[SOGGA11] trigonal W₂Ta₂S₇Te (P3m1, No. 156), substitutional Nb impurity at the W site (Nb_W) (next to 3 S and 3 Te), 1 of 8 replaced (remark: doubtful: the cells may differ in a second way, such as a distortion that only some of them made, so their differences needn't come from the stated change): electronic DOS in a window of about ±0.4 eV centered on the Fermi energy = 0.465 states/eV per atom
[HSE06] triclinic Y₆SbP₂Se₃ (P-1, No. 2), substitutional S impurity at the P site (S_P), 1 of 6 replaced: electronic DOS in a window of about ±0.4 eV centered on the Fermi energy = 0.287 states/eV per atom
[OFR2] monoclinic Cr₂La₂C₃ (C2/m, No. 12): electronic DOS in a window of about ±0.4 eV centered on the Fermi energy = 0.692 states/eV per atom
[HSE06] hexagonal Fe₆BSiGe (P-6, No. 174): electronic DOS in a window of about ±0.4 eV centered on the Fermi energy = 0.267 states/eV per atom, spin polarization near the Fermi level = -41.35 %, maximum atom-resolved spin moment = 2.679 μB
[PBEsol] hexagonal Bi₂MnHf₃Sc₃ (P-62m, No. 189), neutral vacant Bi site (Va_Bi), periodic cell with 27 atoms: electronic DOS in a window of about ±0.4 eV centered on the Fermi energy = 1.107 states/eV per atom, spin polarization near the Fermi level = 3.72 %, total magnetic moment per cell = 2.863 μB, maximum atom-resolved spin moment = 0.722 μB
[mBEEF] ScTiPt (P-62m): electronic DOS in a window of about ±0.4 eV centered on the Fermi energy = 0.841 states/eV per atom
[r2SCAN+rVV10] tetragonal ZnNiAs (P4/nmm, No. 129): electronic DOS in a window of about ±0.4 eV centered on the Fermi energy = 0.425 states/eV per atom
[r2SCAN] Sr3MgIn (C2/c), Si substituting for In, 1 in 6: electronic DOS in a window of about ±0.4 eV centered on the Fermi energy = 0.656 states/eV per atom
[HSE12] SrRhAs (P63/mmc), neutral Sr interstitial, 24-atom cell: electronic DOS in a window of about ±0.4 eV centered on the Fermi energy = 0.412 states/eV per atom
[vdW-DF3-opt2] trigonal TaHfSe₃Te (P3m1, No. 156): electronic DOS in a window of about ±0.4 eV centered on the Fermi energy = 0.376 states/eV per atom
[rVV10] monoclinic Cr₂TiTe₅S (Cm, No. 8): electronic DOS in a window of about ±0.4 eV centered on the Fermi energy = 0.504 states/eV per atom, spin polarization near the Fermi level = 34.34 %, maximum atom-resolved spin moment = 2.734 μB, enthalpy of mixing ΔH_mix from the C2/m end members TiCr₂Te₆ and TiCr₂S₆ = -0.231 meV atom⁻¹
[PBEsol] cubic MnTa₃ (Pm-3n, No. 223): electronic DOS in a window of about ±0.4 eV centered on the Fermi energy = 1.061 states/eV per atom
[OFR2] tetragonal FeCrV₆ (P4/mmm, No. 123): electronic DOS in a window of about ±0.4 eV centered on the Fermi energy = 1.097 states/eV per atom
[r2SCAN+SOC] tetragonal Mo₂TaTi (P4/mmm, No. 123), substitutional Zr impurity at the Ta site (Zr_Ta), 1 of 8 replaced: electronic DOS in a window of about ±0.4 eV centered on the Fermi energy = 1.207 states/eV per atom
[HSE06] hexagonal InTa₃B₂ (P6₃/mmc, No. 194): electronic DOS in a window of about ±0.4 eV centered on the Fermi energy = 0.226 states/eV per atom
[optB88-vdW] trigonal Ta₂Hf₃S₃Se₇ (P3m1, No. 156), substitutional As impurity at the S site (As_S) (site 2 of 3), 1 of 9 replaced: electronic DOS in a window of about ±0.4 eV centered on the Fermi energy = 0.362 states/eV per atom
[r2SCAN] trigonal Au₂PdLa₃Mg₃ (P31m, No. 157), substitutional Y impurity at the La site (Y_La), 1 of 9 replaced: electronic DOS in a window of about ±0.4 eV centered on the Fermi energy = 0.793 states/eV per atom
[r2SCAN+SOC] triclinic BiLa₆As₃Te₂ (P-1, No. 2), substitutional K impurity at the La site (K_La) (next to 3 As, 2 Bi and 1 Te), 1 of 18 replaced: electronic DOS in a window of about ±0.4 eV centered on the Fermi energy = 0.312 states/eV per atom
[PBEsol] tetragonal W₃NbSi₈ (P4/mmm, No. 123), neutral vacant W site (Va_W) (site 2 of 2), periodic cell with 48 atoms: electronic DOS in a window of about ±0.4 eV centered on the Fermi energy = 0.237 states/eV per atom
[r2SCAN+rVV10] fluorite-type platinum dialuminide: electronic DOS in a window of about ±0.4 eV centered on the Fermi energy = 0.372 states/eV per atom
[MGGAC] tetragonal BiZn₃Pd₁₂ (P4/mmm, No. 123), neutral antisite Bi on the Pd sublattice (Bi_Pd) (site 3 of 5), periodic cell with 32 atoms: electronic DOS in a window of about ±0.4 eV centered on the Fermi energy = 0.587 states/eV per atom
[TM] tetragonal Au₂YMg (P4/mmm, No. 123), neutral vacant Y site (Va_Y), periodic cell with 32 atoms: electronic DOS in a window of about ±0.4 eV centered on the Fermi energy = 0.492 states/eV per atom
[HSE06] monoclinic TiHf₅N₅ (C2/m, No. 12), neutral vacant N site (Va_N) (site 2 of 3), periodic cell with 33 atoms: electronic DOS in a window of about ±0.4 eV centered on the Fermi energy = 0.322 states/eV per atom
[HSE03] orthorhombic Au₅Pd₅Sr₂ (Pmmm, No. 47): electronic DOS in a window of about ±0.4 eV centered on the Fermi energy = 0.291 states/eV per atom
[rev-vdW-DF2] tetragonal Al₂ZnAg₉ (P4/mmm, No. 123): electronic DOS in a window of about ±0.4 eV centered on the Fermi energy = 0.295 states/eV per atom
[mBEEF] tetragonal NbScAs (P4/nmm, No. 129): electronic DOS in a window of about ±0.4 eV centered on the Fermi energy = 0.618 states/eV per atom
[vdW-DF] Chevrel-phase AgMo₆Se₈, neutral vacant Se site (Va_Se) (next to 4 Mo), periodic cell with 30 atoms: electronic DOS in a window of about ±0.4 eV centered on the Fermi energy = 0.542 states/eV per atom
[r2SCAN] trigonal Ir₂CaBa₃O₉ (P-3m1, No. 164), substitutional N impurity at the O site (N_O) (next to 2 Ir), with 3.7% nitrogen: electronic DOS in a window of about ±0.4 eV centered on the Fermi energy = 0.234 states/eV per atom, spin polarization near the Fermi level = -67.74 %, total magnetic moment per cell = 9 μB, maximum atom-resolved spin moment = 0.967 μB
[HSE06] rhombohedral Al₃CoTa₂ (R-3m, No. 166), neutral vacant Ta site (Va_Ta), periodic cell with 24 atoms: electronic DOS in a window of about ±0.4 eV centered on the Fermi energy = 0.476 states/eV per atom
[r2SCAN] tetragonal YCaSe₂ (P4/mmm, No. 123), substitutional S impurity at the Se site (S_Se) (next to 4 Ca and 2 Y), with 25% sulfur: electronic DOS in a window of about ±0.4 eV centered on the Fermi energy = 0.302 states/eV per atom
[HSE06] Ca2CuZn4Ge3 (P-4m2), neutral Ge vacancy (4-fold site), 30-atom cell: electronic DOS in a window of about ±0.4 eV centered on the Fermi energy = 0.276 states/eV per atom
[HSE06] SrFe2NAs (Cmcm), P substituting for As, 1 in 6: electronic DOS in a window of about ±0.4 eV centered on the Fermi energy = 0.253 states/eV per atom, spin polarization near the Fermi level = -6.13 %, total magnetic moment per cell = 44.06 μB, maximum atom-resolved spin moment = 3.286 μB